First-principles data

r²SCAN+D4 predicts that a neutral Cu-on-Ag antisite (CuAg) in tetragonal Cu<sub>5</sub>Ag (No. 123) (54-atom cell, Ag-rich) has an E<sub>form</sub> of -0.3 eV.

r2SCAN predicts that a neutral S vacancy (VS) (site 3 of 6) in monoclinic Cd<sub>2</sub>MgS<sub>3</sub> (No. 8) (36-atom cell, from the pure elements) has an E<sub>form</sub> of 3.2 eV.

mBEEF predicts that a neutral Sn vacancy (VSn) (site 1 of 2) in monoclinic ordered Sn<sub>0.25</sub>Ge<sub>0.75</sub> (No. 5) (36-atom cell, Sn-rich) (remark: doubtful: it includes the strain energy of another functional's geometry) has an E<sub>form</sub> of 3.1 eV.

r²SCAN+rVV10 gives a neutral Zn-on-Co antisite (ZnCo) in tetragonal Zn<sub>2</sub>PtCo (No. 123) (32-atom cell, from the pure elements) an E<sub>form</sub> of -0.1 eV.

r2SCAN predicts that a neutral native N interstitial (N<sub>i</sub>) in orthorhombic InSc<sub>5</sub>N<sub>6</sub> (No. 47) (48-atom cell, from the pure elements) has an E<sub>form</sub> of 3.8 eV.

r²SCAN+SOC gives a neutral native Cu interstitial (Cu<sub>i</sub>) in hexagonal CuBaAs (No. 194) (24-atom cell, from the pure elements) (remark: doubtful: it includes the strain energy of another functional's geometry) an E<sub>form</sub> of 2.3 eV.

r2SCAN predicts that a neutral Sc vacancy in Sc6Sn2O (Fm-3m) (36-atom cell, from the pure elements) has an E<sub>form</sub> of 0.7 eV.

HSE06 predicts that a neutral Cu vacancy in LaCu2Ga3 (P6/mmm) (36-atom cell, from the pure elements) (remark: doubtful: it includes the strain energy of another functional's geometry) has an E<sub>form</sub> of 0.5 eV.

r²SCAN+SOC gives a neutral H interstitial (H<sub>i</sub>) in tetragonal AlGaAu<sub>2</sub>Ba (No. 119) (25-atom cell, from the pure elements) (remark: doubtful: it includes the strain energy of another functional's geometry) an E<sub>form</sub> of -0.2 eV.

PET-OMAD-S+D3(BJ) (machine-learned potential) predicts that a neutral Te interstitial in CdHg2ZnTe4 (P-4m2) (32-atom cell, from the pure elements) has an E<sub>form</sub> of 1.3 eV.

HSE06 gives a neutral La-on-Cd antisite (LaCd) in orthorhombic CdLaCsTe<sub>3</sub> (No. 63) (36-atom cell, from the pure elements) an E<sub>form</sub> of -0.6 eV.

r2SCAN gives a neutral Ni vacancy (VNi) (12-fold site) in tetragonal Ni<sub>12</sub>Zr (No. 139) (26-atom cell, Zr-rich) an E<sub>form</sub> of 1.2 eV.

HSE06+D3(BJ) predicts that a neutral Se vacancy (VSe) (site 4 of 4) in monoclinic TaHf<sub>3</sub>S<sub>4</sub>Se<sub>4</sub> (No. 8) (24-atom cell, from the pure elements) (remark: doubtful: it includes the strain energy of another functional's geometry) has an E<sub>form</sub> of 4.3 eV.

PBEsol gives a neutral In vacancy (VIn) in tetragonal In<sub>2</sub>YBa (No. 123) (32-atom cell, from the pure elements) an E<sub>form</sub> of 1.4 eV.

PBEsol predicts that a neutral Te-on-Y antisite (TeY) (next to 3 In, 2 Te and 10 Y) in hexagonal In<sub>3</sub>Y<sub>10</sub>Te<sub>3</sub> (No. 189) (32-atom cell, from the pure elements) has an E<sub>form</sub> of 0.7 eV.

HSE06 gives a neutral Li interstitial in LaGaOSe2 (Pca21) (40-atom cell, from the pure elements) (remark: doubtful: it includes the strain energy of another functional's geometry) an E<sub>form</sub> of -0.1 eV.

PBEsol predicts that a neutral N interstitial in FeIr4ZnGa2 (P4/mmm) (32-atom cell, from the pure elements) has an E<sub>form</sub> of 3.0 eV.

r²SCAN+D4 predicts that a neutral Li interstitial in Al6N2P3As (Cm) (36-atom cell, from the pure elements) has an E<sub>form</sub> of 0.6 eV.

r²SCAN+D4 gives a neutral native H interstitial (H<sub>i</sub>) in tetragonal BeH<sub>2</sub> (No. 122) (48-atom cell, Be-rich) (remark: doubtful: it includes the strain energy of another functional's geometry) an E<sub>form</sub> of 2.8 eV.

r2SCAN predicts that a neutral Hg vacancy in CdHgZn2S4 (I-4) (32-atom cell, from the pure elements) has an E<sub>form</sub> of 3.0 eV.

PBEsol predicts that a neutral Cr vacancy (VCr) in C15 Cr<sub>2</sub>Hf (24-atom cell, Hf-rich) has an E<sub>form</sub> of 3.6 eV.

r²SCAN+D3(BJ)-ATM predicts that a neutral Ga-on-Ir antisite (GaIr) (site 1 of 3) in tetragonal Ga<sub>3</sub>CuIr<sub>4</sub>La<sub>2</sub> (No. 115) (30-atom cell, from the pure elements) has an E<sub>form</sub> of 0.8 eV.

HSE06 predicts that a neutral Pt-on-Ca antisite (PtCa) in rhombohedral CuPt<sub>3</sub>Ca<sub>2</sub> (No. 166) (24-atom cell, from the pure elements) (remark: doubtful: it includes the strain energy of another functional's geometry) has an E<sub>form</sub> of 1.6 eV.

HSE06 gives a neutral native Ti interstitial (Ti<sub>i</sub>) in cubic TiMg<sub>7</sub>H<sub>16</sub> (No. 225) (24-atom cell, from the pure elements) (remark: doubtful: it includes the strain energy of another functional's geometry) an E<sub>form</sub> of 1.0 eV.

PBEsol gives a neutral Ag vacancy (VAg) in orthorhombic AgYS<sub>2</sub> (No. 62) (32-atom cell, from the pure elements) an E<sub>form</sub> of 1.1 eV.

MS1 gives a neutral Hf-on-Ti antisite (HfTi) in orthorhombic ordered Hf<sub>0.5</sub>Ti<sub>0.5</sub>O<sub>2</sub> (No. 30) (24-atom cell, from the pure elements) (remark: doubtful: it includes the strain energy of another functional's geometry) an E<sub>form</sub> of -1.2 eV.

r²SCAN+rVV10 predicts that a neutral Nb vacancy (VNb) in tetragonal Cr<sub>2</sub>WNb (No. 123) (32-atom cell, from the pure elements) (remark: doubtful: it includes the strain energy of another functional's geometry) has an E<sub>form</sub> of 5.1 eV.

SevenNet-0 (machine-learned potential) gives a neutral Te vacancy in Pt3TeS3Se2 (P3m1) (36-atom cell, from the pure elements) (remark: doubtful: it includes the strain energy of another functional's geometry) an E<sub>form</sub> of -0.1 eV.

LDA predicts that a neutral K vacancy (VK) in antifluorite K<sub>2</sub>Po (24-atom cell, Po-rich) (remark: doubtful: it includes the strain energy of another functional's geometry) has an E<sub>form</sub> of 1.5 eV.

HSE06+D3(BJ) predicts that a neutral W vacancy (VW) (next to 3 S and 3 Se) in trigonal W<sub>3</sub>TaS<sub>3</sub>Se<sub>5</sub> (No. 156) (36-atom cell, from the pure elements) (remark: doubtful: it includes the strain energy of another functional's geometry) has an E<sub>form</sub> of 6.2 eV.

PBEsol gives a neutral N interstitial (N<sub>i</sub>) in cubic PtCaP (No. 198) (24-atom cell, from the pure elements) an E<sub>form</sub> of 0.7 eV.

r²SCAN+D3(BJ) gives a neutral native Sc interstitial (Sc<sub>i</sub>) in tetragonal Ag<sub>3</sub>ScCa<sub>2</sub> (No. 123) (24-atom cell, from the pure elements) an E<sub>form</sub> of 2.9 eV.